Computed values

formula & symmetry & system & theory & remark & highest zone-center phonon frequency [cm-1] \\
\hline
GaGeSb & R3̄m & - & r²SCAN & without LO-TO splitting & 254 \\
ordered Ge₀.₃₇₅Si₀.₆₂₅ & R3m & +0.8% [0001] uniaxial strain & GGA-PBEsol & without LO-TO splitting & 485 \\
WMo3S6Te2 & P3m1 & - & rVV10 & without LO-TO splitting & 430 \\
BeCd₂ZnTe₄ & R3m & - & PBE0+SOC & without LO-TO splitting & 470 \\
Mg₃STe₂ & P3̄m1 & ε_biax = +2% in the (101̄0) plane & HSE & without LO-TO splitting & 303 \\
Mg2CdHgZn2Te6 & P2 & +2.4% biaxial strain in the (001) plane, other dimensions held & GGA-PBEsol & without LO-TO splitting & 244 \\
AsOBr & P4/nmm & - & SevenNet-0+D3(BJ) (machine-learned potential) & without LO-TO splitting & 490 \\
CaRh₂TlSi & I4mm & at a pressure of 5 GPa & r²SCAN & without LO-TO splitting & 397 \\
MgTiZn & P4/nmm & - & r²SCAN & without LO-TO splitting & 273 \\
LaPtSi & I4₁md & ε_biax = -0.5% in the (001) plane & r²SCAN & without LO-TO splitting & 325 \\
Sr₂LuWO₆ & C2/m & - & GGA-PBEsol & without LO-TO splitting & 799 \\
Lu₂ZrO₅ & C2/c & - & r²SCAN & without LO-TO splitting & 707 \\
Au3SnBi2 & I4/mmm & - & GGA-PBEsol & without LO-TO splitting & 122 \\
Ni₄N & Pm3̄m & ε_biax = +2.4% in the (001) plane & r²SCAN & doubtful; without LO-TO splitting & 679 \\
MgVO₃ & Cmcm & ε_biax = -0.8% in the (100) plane & r²SCAN & without LO-TO splitting & 1008 \\
Ba₂Mg & I4/mmm & in the Ba₂Al lattice & vdW-DF2 & without LO-TO splitting & 154 \\